Calculated properties

| Formula | System | Method | Remark | E_ads (negative for stable adsorption) [eV] |
|---|---|---|---|---|
| Si₂H₆ on unpassivated CoSi₂(111), Si-Co-Si trilayer-terminated | 0.91 intact molecules per nm² | rev-vdW-DF2 | not checked against measurements; at best metastable, as a reacted form is lower in r2SCAN+rVV10 | -0.33 |